First-principles data

Compound & Symmetry & System & Functional & Remark & Result \\
\hline
BuPO3H2 adsorbed on Mo(110), with half a layer of O in threefold hollows (2×1) & - & coverage 0.55 per nm², reacted: split into C4H10PO3 (on Mo) and H (on O), 1 O-H bond opened & rev-vdW-DF2 & not checked against measurements; other products may be lower & reactive adsorption energy from the gas (negative if exothermic) -2.42 eV \\
tetragonal Al3Zr & I4/mmm & off-center substitutional H at the Al site, Wyckoff position 4c (Al), D0_23 phase & DFT (r2SCAN) & - & relaxation volume (200-site supercell) -2.7 Å³; distance from the defect atom to the nearest Al atom 1.87 Å; displacement of the H defect atom from the center of its site 1.40 Å; Bader charge of the H defect atom -0.75 e \\
amorphous In-Ga-Zn oxide (In:Ga:Zn = 10:1:1) & - & O atom (neighbours In at 2.11 Å (which has 6 O), In at 2.12 Å (6 O), In at 2.14 Å (5 O), In at 2.32 Å (6 O); 3.54 Å from the defect) at an O vacancy (charge +2; the missing O was bonded to 3 In; nearest metals In at 1.9 Å, In at 2.2 Å, In at 2.6 Å, In at 3.5 Å and In at 3.7 Å), 1 eV broadening, energy scale calibrated to ZnO's measured peak & r2SCAN with a full core hole & such values missed their lab check; a learned potential made the glass; the structure isn't a minimum in HSE06; includes a lasting rearrangement of the glass & onset of the O K-edge absorption (where the cross-section reaches 0.25 Mb) 531.75 eV; centroid of the O K-edge absorption (over 528 to 548 eV) 538.40 eV; peak energy of the O K-edge absorption (1st of 2 peaks) 533.7 eV; peak energy of the O K-edge absorption (2nd of 2 peaks) 538.7 eV \\
initially bare wurtzite ZnO(10-10) after O → 2 Cl substitution of 4.5 O per nm² & - & 1.34 nm² surface cell & r2SCAN+rVV10 & a rebuilt layer, which a real surface needn't reach; from a provisional projection & mean Cl-Zn ICOHP (added Cl bonded to 2 Zn) -1.81 eV; mean Cl-Zn bond order ICOBI (added Cl bonded to 2 Zn) 0.26 \\
TiN(100) (clean surface) & - & reaction [C4H9O3P]H* + MoO2Cl2 → [C4H9O3P]MoO2Cl* + HCl at a full inhibitor layer of butylphosphonic acid (bound by BuPO3H2 → PC4H10O3* + ½ H2; 5.6 per nm²), less one molecule per cell,, supercell area 1.78 nm², p_gas = 10 Pa & transition-state theory on r2SCAN+rVV10 & not checked against measurements; from a constrained structure, not a true saddle; the top may be a constrained point on the way into the layer; with estimated vibrations & log10 of the reverse rate constant in s⁻¹ (400 °C) 10.0; log10 of the reaction probability per collision (400 °C) -5.2 \\
formation of Ir(acac)* and O* from IrO(acac)* on the Ir(211) facet & - & acac: acetylacetonate & harmonic transition-state theory on RPBE//rev-vdW-DF2 & the barrier may be too low, as DFT didn't follow the whole path & log10 of the forward rate constant in s⁻¹ (200 °C) 7.1; log10 of the forward rate constant in s⁻¹ (300 °C) 8.1; log10 of the forward rate constant in s⁻¹ (400 °C) 8.9; log10 of the backward rate constant in s⁻¹ (300 °C, per site at unit coverages) 2.9 \\
the gas-phase dissociation Ru(chd)(CO) → Ru(chd) + CO & - & chd: 1,3-cyclohexadiene & r2SCAN-D4//ωB97X-D3(BJ) & not checked against measurements & bond dissociation energy at 0 K 2.69 eV \\
third transition state in the aqueous cleavage of the Si-Si bond of Si(OH)3-SiH3 (a cluster model of silicon) by water (helped by ethylenediamine) & - & 3 further explicit waters, etchant at 1 mol/L, associative path; at this point: H transfer & B3LYP-D4/C-PCM & a structure keeps a stray imaginary mode & Si-Si distance (bond to the leaving group) 4.468 Å; magnitude of the imaginary frequency 38 cm-1 \\